Computed values

r2SCAN meta-GGA predicts that BaLaOF3 (P4/nmm) has a ρ_calc of 5.45 g/cm³, a ΔE vs. competing phases of 21 meV/atom and an E_coh of 6.06 eV per atom. Meep, on r2SCAN predicts that YGeSi (Cmcm) has an extinction ratio of the wire-grid polariser at a wavelength of 365 nm of 27.7 dB and a wire grid polarizer transmission (365 nm) of 65 %. DFT-LDA gives Hg6Cd (#148) a calculated E_g of 0.0 eV. r2SCAN meta-GGA gives FeOs2GaAlSi3 (#2) a volume of 14 Å³/atom.